Compound & System & Method & Remark & Result \\
\hline
GaP (gallium phosphide) & silicon replacing gallium next to a vacancy on the phosphorus sublattice (SiGa–VP), charge -1, spin 1/2, about C1 symmetry, nucleus: P with 4 Ga at 2.35 to 2.40 Å, 2.4 Å from the atom with the most spin, mean of 2 alike & PBEsol on HSE06 geometries & a lower, rearranged state exists & N↑ − N↓ in the atom's Voronoi cell 0.041 electrons \\
bare TiO2(110) in the rutile structure & ordered monolayer of the thiol C11H24OS (R-SH → RS* + H*, R = 11-hydroxyundecyl, H* on a surface anion), surface density 2.61 molecules per nm², 1 in each cell & rev-vdW-DF2 & this kind of calculation missed its lab check; sensitive to the slab's thickness; such tilts were far too large & chain tilt θ_t away from the perpendicular to the surface 64 deg \\
β-Si3N4(0001) with 6.0 NH2 and 6.0 NH per nm² & band of the C-H stretch of CH2 bonded to two C (the higher in wavenumber of 2 such; one mode per cell) at the reacting site after the step Ru(chd)(CO)3 → Ru(chd)(CO)2* + CO (chd = 1,3-cyclohexadiene), 1.5 nm² cell & GGA-PBEsol & such values missed their lab check in r2SCAN+rVV10; the product may have lower forms & ω_harm 2961 cm^-1 \\
α-cristobalite SiO2(101) surface with 4.9 single silanol groups/nm² & reaction O-H* + Si(OEt)4 + H2O → O-Si(OEt)3* + EtOH + H2O (first ligand exchange), lateral cell size 1.63 nm² & rev-vdW-DF2//r2SCAN+rVV10 & r2SCAN+rVV10 missed its lab check on barriers; a higher saddle may lie on the way & activation energy from the adsorbed state 1.24 eV; E(TS) − E(separated reactants) -0.72 eV; backward activation energy from the adsorbed product complex 1.10 eV \\
F-transfer step from adsorbed CF3C(O)CC(CF3)O to the Rh(100) surface, CF3C(O)CC(CF3)O* → CF2C(O)CC(CF3)O* + F* & - & r2SCAN+rVV10//rev-vdW-DF2 & not checked against measurements & reaction energy for separately adsorbed reactants and products -0.07 eV \\
wet-chemical oxidation of the Si-Si bond in the silicon model cluster SiH3-SiH3 by aqueous HO2⁻ & with 6 extra water molecules treated explicitly, 1 mol L⁻¹ etchant, oxidation via a multistep mechanism & LC-ωPBE-D3(BJ)/SMD//B3LYP-D4 & this method missed its lab check; the change with temperature is unreliable & decadic logarithm of the Eyring–Polanyi rate per bond in s⁻¹ at 80 °C with etchant at 1 mol dm⁻³ -2.1 \\
Si(100)-(2×1):H, one H per surface dimer atom & reaction Si-H* + Sb(NMe2)3 → Si-Sb(NMe2)2* + HNMe2 (ligand exchange on a hydrogen-ended surface), lateral cell area of 1.18 nm² & RPBE//r2SCAN+rVV10 & not checked against measurements & adsorption energy before reaction (negative if bound) 0.60 eV; reaction energy with both reactants and products at infinite separation -0.19 eV; reaction energy to the adsorbed product state, referenced to the separated reactants, before desorption 0.72 eV \\
Si–C bond breaking by HF2⁻ ions in aqueous solution for SiF3–CF3, a cluster model of an unexposed or plasma-treated low-k dielectric film & 3 added explicit waters, c(etchant) = 1 mol/L, along the associative path & B3LYP-D4/C-PCM & this method missed its lab check & free energy rise between the two structures that determine the ωB97M-V barrier (25 °C) 120.9 kJ mol⁻¹ \\
SnCl2(g) + CH3CH(CH3)OH(g) → Sn(CH3CH(CH3)O)Cl(g) + HCl(g) & - & ωB97M-V//ωB97X-D3(BJ) & - & enthalpy change from reactants to products at 298 K 47.1 kJ mol⁻¹; reaction Gibbs free energy (T = 100 °C, p = 1 bar) 57.5 kJ mol⁻¹; reaction Gibbs free energy (T = 200 °C, p = 1 bar) 60.9 kJ mol⁻¹; reaction Gibbs free energy (T = 300 °C, p = 1 bar) 64.3 kJ mol⁻¹; reaction Gibbs free energy (T = 400 °C, p = 1 bar) 67.7 kJ mol⁻¹ \\
clean W(100) surface & one impact of a neutral 25 eV He atom, impacting along the normal, in-plane distances 0.55 Å from the uppermost W and 1.49 Å from an W 1.5 Å below the top, at 0 K, when the force on the projectile peaks & r2SCAN+rVV10 on r2SCAN geometries & not checked against measurements; one trajectory, not a mean & potential energy relative to the slab at rest and the projectile at infinity 18.49 eV \\
hydroxylated wurtzite ZnO(0001) (5.6 bridging OH nm⁻²) & reaction O-Ga(NMe2)2* + H2O → O-Ga(NMe2)(OH)* + HNMe2 (co-reactant's ligand exchange; following O-H* + Ga(NMe2)3 → O-Ga(NMe2)2* + HNMe2; the grafted Ga is bonded to one O and one OH of the surface), lateral cell area of 1.08 nm² & r2SCAN+rVV10 & not checked against measurements; the polar slab has an unscreened field & adsorption energy before reaction (negative if bound) -1.35 eV; reaction energy with both reactants and products at infinite separation -0.42 eV; reaction energy to the adsorbed product state, referenced to the separated reactants, before desorption -0.75 eV; desorption energy of the volatile product 0.33 eV \\
GaN (gallium nitride) & iron replacing gallium next to silicon replacing gallium (FeGa–SiGa), charge 0, C1 symmetry, local vibrational mode: the 3rd highest of 8, mainly a stretch of N-Si & r²SCAN & may lie within the host's longitudinal optical band & change in harmonic wavenumber when the defect's silicon-28 atom is replaced by silicon-30 -1.8 cm^-1; change in harmonic vibrational frequency upon ¹⁵N labeling of one ¹⁴N located 1.79 Å from the Si of the defect -14.3 cm^-1 \\